Simulation summary

## H2 on the bare rhodium (111) surface, coverage 1.01 per nm², reacted: split into 2 × H (on Rh), 1 H-H bond opened
r2SCAN+rVV10 results
remark: this method missed its lab check; other products may be lower
reactive adsorption energy from the gas (negative if exothermic): -1.22 eV

## SiHMe3 adsorbed on Ir(111), with a quarter layer of O in fcc hollows (2×2), coverage 0.98 per nm², reacted: split into SiC3H9 (on O) and H (on O), 1 Si-H bond opened
vdW-DF2 results
remark: not checked against measurements; other products may be lower
reactive adsorption energy from the gas (negative if exothermic): -1.85 eV

## AlMe2Cl-adsorbed Si(111) slab with one F atom on each top Si atom, coverage 0.87 per nm², reacted: AlC2H6FCl (with F from the surface, on Si)
r2SCAN+rVV10 results
remark: not checked against measurements; an idealized termination; counts from the monomer, though the vapour can be largely dimers; other products may be lower
reactive adsorption energy from the gas (negative if exothermic): -0.73 eV

## Br2 adsorbed on clean Ge(100)-(2×2), primitive cell, buckled dimers, coverage 0.78 per nm², reacted: split into 2 × Br (on Ge), 1 Br-Br bond opened
HSE06-D3//r2SCAN+rVV10 results
remark: the same calculation in r2SCAN+rVV10 missed its lab check; other products may be lower
reactive adsorption energy from the gas (negative if exothermic): -4.09 eV

## HF adsorbed on amorphous InGaZnO4 with 6.9 OH per nm², coverage 0.86 per nm², reacted: split into F (on Ga) and H (on O), 1 F-H bond opened
rev-vdW-DF2//r2SCAN+rVV10 results
remark: not checked against measurements; one small patch, and a learned potential made the glass; the surface is metastable, as it has a lower form; other products may be lower
reactive adsorption energy from the gas (negative if exothermic): -1.50 eV

## H2S on O-precovered Mo(110) (half monolayer, threefold hollows, 2×1 periodicity), coverage 0.89 per nm², reacted: split into SH (on Mo) and H (on Mo), 1 S-H bond opened
vdW-DF2 results
remark: not checked against measurements; other products may be lower
reactive adsorption energy from the gas (negative if exothermic): -1.13 eV

## SiH2Cl2 adsorbed on W(110), with half a layer of O in threefold hollows (2×1), coverage 0.88 per nm², reacted: split into SiH2Cl (on W) and Cl (on W), 1 Si-Cl bond opened
rev-vdW-DF2 results
remark: not checked against measurements; other products may be lower
reactive adsorption energy from the gas (negative if exothermic): -1.49 eV

## otherwise bare In0.5Ga0.5As(110) slab with adsorbed GaMe3, coverage 0.69 per nm², reacted: split into GaC2H6 (on As) and CH3 (on Ga), 1 Ga-C bond opened
rev-vdW-DF2//r2SCAN+rVV10 results
remark: the same calculation in r2SCAN+rVV10 missed its lab check; the alloy is an ordered stand-in; other products may be lower
reactive adsorption energy from the gas (negative if exothermic): -1.12 eV

## HBr precursor or reactant on a fluorinated hexagonal wurtzite ZnO(10-10) surface with 11.9 fluorine atoms per nm², coverage 0.75 per nm², reacted: split into Br (on Zn) and H (on O), 1 Br-H bond opened
HSE06-D3//r2SCAN+rVV10 results
remark: not checked against measurements; the surface is metastable, as it has a lower form; other products may be lower
reactive adsorption energy from the gas (negative if exothermic): -1.41 eV

## HfCp(NMe2)3 adsorbed on bare TiN(111), ending in Ti, coverage 0.68 per nm², reacted: split into HfC11H20N3 (on Ti) and 3 × H (on Ti), 3 Hf-C and 4 C-H bonds opened and 1 Hf-H bond formed
vdW-DF2 results
remark: the same calculation in r2SCAN+rVV10 missed its lab check; other products may be lower
reactive adsorption energy from the gas (negative if exothermic): -7.68 eV

## atomic H adsorbed on α-cristobalite SiO2(101) with 4.9 OCH3 per nm², coverage 0.61 per nm², reacted: CH4 (with CH3 from the surface, unbound)
ωB97M-V//r2SCAN+rVV10 results
remark: not checked against measurements; other products may be lower
reactive adsorption energy from the gas (negative if exothermic): -1.59 eV

## NEt3 adsorbed on hydroxylated anatase TiO2(001), with 4.7 terminal OH per nm², coverage 0.78 per nm², reacted: C6H16N (with H from the surface, unbound)
rev-vdW-DF2//r2SCAN+rVV10 results
remark: not checked against measurements; the real surface's reconstruction is left out; other products may be lower
reactive adsorption energy from the gas (negative if exothermic): -1.34 eV

## aminated m-HfO2(001) (3.8 bridging NH2, 3.8 bridging OH per nm²) with adsorbed HF, coverage 0.95 per nm², reacted: split into F (on Hf) and H (on N), 1 F-H bond opened
r2SCAN+rVV10 results
remark: not checked against measurements; the surface is metastable, as it has a lower form; other products may be lower
reactive adsorption energy from the gas (negative if exothermic): -2.19 eV

## As(OEt)3 adsorbed on bare Cu(111), coverage 0.67 per nm², reacted: split into C4H10AsO2 (on Cu) and C2H5O (on Cu), 1 As-O bond opened
rev-vdW-DF2 results
remark: the same calculation in r2SCAN+rVV10 missed its lab check; other products may be lower
reactive adsorption energy from the gas (negative if exothermic): -1.32 eV

## atomic N adsorbed on hydroxylated rutile SnO2(110), with 4.7 terminal OH and 4.7 bridging OH per nm², coverage 0.78 per nm², reacted: NO (with O from the surface, on Sn)
r2SCAN+rVV10 results
remark: not checked against measurements; depends on the slab's thickness; other products may be lower
reactive adsorption energy from the gas (negative if exothermic): -1.21 eV

## O3 adsorbed on Ru(0001) precovered with 1 ML H in fcc hollows, coverage 0.99 per nm², reacted: split into O2H2 (with H2 from the surface, on Ru) and O (on Ru), 1 O-O bond opened
rev-vdW-DF2 results
remark: not checked against measurements; other products may be lower
reactive adsorption energy from the gas (negative if exothermic): -4.66 eV